Compound	Symmetry	System	Functional	Remark	Result
TiAuZn	P4mm, No. 99	-	PBEsol+SOC	-	density of states within about 0.2 eV of the Fermi level 0.912 states/eV per atom; largest spin moment on one atom 0.280 μB; largest orbital moment on one atom, in size 0.003 μB
HfZrMn4	F-43m	-0.5% uniaxial strain along [110]	PET-OMat-S (machine-learned potential)	-	volume 14.3 Å³ per atom
LiAsF6	R-3, No. 148	-	WC	-	volume 11.3 Å³ per atom
W2Ru	Cmmm, No. 65	-	OFR2	-	density of states within about 0.2 eV of the Fermi level 0.813 states/eV per atom
VTa3Nb2C6	P3m1, No. 156	-	DFT (r2SCAN)	-	density 10.90 g/cm³; mean distance to the nearest neighbour 2.201 Å; lattice constant a 3.134 Å; lattice constant c 15.26 Å; mean distance from the V site to its 6 nearest neighbours 2.149 Å
ordered Sc0.25In0.5Al0.25N	R-3m, No. 166	(0001) in-plane biaxial strain of +3.6%	DFT (PBEsol)	-	volume 11.8 Å³ per atom
LaMo2Si2C	P4/mmm, No. 123	ε_[110] = +0.8%, uniaxial	hybrid DFT (HSE06)	-	volume 16.2 Å³ per atom
HfSn2	I4/mmm, No. 139	fixed NbSn2 cell	BEEF-vdW	-	resistivity times mean free path, ρλ (in the basal plane) 8.995 10⁻¹⁶ Ω m²; resistivity times mean free path, ρλ (along c) 9.108 10⁻¹⁶ Ω m²
Ru3RhAl4	Cmmm, No. 65	-	hybrid DFT (HSE06)	doubtful: it includes the strain energy of another functional's geometry	energy of formation -1.00 eV per atom
KN3	R-3m, No. 166	-	GW (G₀W₀@HSE06)	-	theoretical band gap 7.37 eV
Y2NO	R-3m	-	MACE-MPA-0 (machine-learned potential)	-	lowest optical phonon at the zone centre (negative if imaginary) 142.1 cm⁻¹
Mg3Y2Mn	P4/mmm, No. 123	-	MACE-MPA-0 (machine-learned potential)	-	shear modulus (Hill average) 20.77 GPa; Young's modulus (Hill average) 53.00 GPa; elastic constant C11 55.24 GPa; elastic constant C12 27.56 GPa; elastic constant C13 34.98 GPa; elastic constant C33 49.38 GPa
TaMoS3Te	P3m1, No. 156	(0001) in-plane biaxial strain of +2%	rVV10	-	spin polarisation near the Fermi level 0.51 %; largest spin moment on one atom 0.245 μB; energy relative to the unstrained cell 8.695 meV/atom; mean in-plane stress, positive in tension 3.269 GPa
SP2O6F2	P-3, No. 147	-	HSE06+D3	without LO-TO splitting	top optical phonon 1082 cm⁻¹
Al2SSe2	Cc, No. 9	(010) in-plane biaxial strain of +2%	DFT (r2SCAN)	-	theoretical band gap 3.10 eV
SiTe2	Ibam, No. 72	(001) in-plane biaxial strain of +1.5%	vdW-DF-cx	-	theoretical band gap 0.00 eV